Calculated properties

1. LiLaMg2 (P4_2/mmc): r2SCAN meta-GGA mass per unit volume 3.12 g/cm3, decomposition energy ΔEd (compound minus competing phases) 28 meV/atom, E_coh per atom 2.32 eV/atom, N(EF) 0.46 per eV per atom
2. BaAlGe (P-6m2): r2SCAN meta-GGA mass per unit volume 4.61 g/cm3, decomposition energy ΔEd (compound minus competing phases) -22 meV/atom, E_coh per atom 3.74 eV/atom, N(EF) 0.46 per eV per atom
3. MgTi2N3 (P-3m1): r2SCAN meta-GGA mass per unit volume 4.65 g/cm3, decomposition energy ΔEd (compound minus competing phases) -1 meV/atom, E_coh per atom 5.94 eV/atom, N(EF) 0.25 per eV per atom
4. CaHfSb (P4/nmm): r2SCAN meta-GGA mass per unit volume 7.21 g/cm3, decomposition energy ΔEd (compound minus competing phases) 75 meV/atom, E_coh per atom 4.48 eV/atom, N(EF) 0.29 per eV per atom
5. Cu2Be13Te14 (P3m1): r2SCAN+rVV10 mass per unit volume 5.22 g/cm3, decomposition energy ΔEd (compound minus competing phases) 24 meV/atom, E_coh per atom 3.63 eV/atom
6. PrNi2Si2 (I4/mmm): r2SCAN meta-GGA mass per unit volume 6.59 g/cm3, decomposition energy ΔEd (compound minus competing phases) -40 meV/atom, N(EF) 0.62 per eV per atom
7. CsZn2As2 (I4/mmm): r2SCAN meta-GGA mass per unit volume 5.35 g/cm3, decomposition energy ΔEd (compound minus competing phases) 18 meV/atom, E_coh per atom 2.32 eV/atom, N(EF) 0.27 per eV per atom
8. Ge4SiO4TeSe5 (C2): r2SCAN meta-GGA mass per unit volume 3.44 g/cm3, decomposition energy ΔEd (compound minus competing phases) 58 meV/atom, E_coh per atom 4.17 eV/atom
9. NiGe2SiO7 (P1): GGA-PBEsol mass per unit volume 4.97 g/cm3, decomposition energy ΔEd (compound minus competing phases) 112 meV/atom
10. Fe5Ti2WO12 (P1): r2SCAN+U mass per unit volume 5.81 g/cm3, decomposition energy ΔEd (compound minus competing phases) 51 meV/atom
11. Li2SnSe2Cl2 (R-3m): r2SCAN meta-GGA mass per unit volume 3.32 g/cm3, decomposition energy ΔEd (compound minus competing phases) 79 meV/atom, E_coh per atom 3.30 eV/atom
12. Ag2GaAlSe4 (I-4): r2SCAN meta-GGA mass per unit volume 5.27 g/cm3, decomposition energy ΔEd (compound minus competing phases) 1 meV/atom, E_coh per atom 3.42 eV/atom
13. WMoS4 (P-6m2): r2SCAN+rVV10 mass per unit volume 5.73 g/cm3, decomposition energy ΔEd (compound minus competing phases) 24 meV/atom, E_coh per atom 5.38 eV/atom
14. scandium metaphosphate (Cc): r2SCAN meta-GGA mass per unit volume 2.70 g/cm3, decomposition energy ΔEd (compound minus competing phases) 8 meV/atom, E_coh per atom 5.74 eV/atom; vs measured: ScP3O9 (I-43d): density = 2.48 g/cm³
15. Cd2GeTe4 (I-4): r2SCAN+rVV10 mass per unit volume 5.84 g/cm3, decomposition energy ΔEd (compound minus competing phases) 5 meV/atom, E_coh per atom 2.70 eV/atom
16. NbNiOs (Pnma): r2SCAN meta-GGA mass per unit volume 13.40 g/cm3, decomposition energy ΔEd (compound minus competing phases) 104 meV/atom, E_coh per atom 6.60 eV/atom, N(EF) 0.75 per eV per atom
17. double perovskite strontium magnesium tungstate (I4/m): r2SCAN+U mass per unit volume 6.43 g/cm3, decomposition energy ΔEd (compound minus competing phases) -55 meV/atom
18. Mg2Zr4Pt4Sn5 (R3m): r2SCAN meta-GGA mass per unit volume 8.84 g/cm3, decomposition energy ΔEd (compound minus competing phases) 90 meV/atom, E_coh per atom 5.23 eV/atom
19. Ni3Ga2Al (P6/mmm): r2SCAN meta-GGA mass per unit volume 6.87 g/cm3, decomposition energy ΔEd (compound minus competing phases) 65 meV/atom, E_coh per atom 4.29 eV/atom, N(EF) 0.36 per eV per atom
20. Pd5Cu2In2 (Cmcm): r2SCAN meta-GGA mass per unit volume 10.80 g/cm3, E_coh per atom 4.09 eV/atom, N(EF) 0.268 per eV per atom
21. Ir2Si3Te (P21): HSEsol mass per unit volume 9.94 g/cm3, decomposition energy ΔEd (compound minus competing phases) 208 meV/atom
22. CsFeAlH6 (C2/m), no spin: r2SCAN+rVV10 mass per unit volume 2.94 g/cm3, E_coh per atom 2.83 eV/atom
23. ZnHfN2 (Pmc21): GGA-PBEsol mass per unit volume 8.58 g/cm3, decomposition energy ΔEd (compound minus competing phases) 70 meV/atom
24. molybdenum mononitride (P6_3/mmc): r2SCAN meta-GGA mass per unit volume 9.14 g/cm3, decomposition energy ΔEd (compound minus competing phases) 47 meV/atom, E_coh per atom 5.71 eV/atom, N(EF) 0.34 per eV per atom; vs measured: MoN (hexagonal): density = 9.2 g/cm³ (298 K)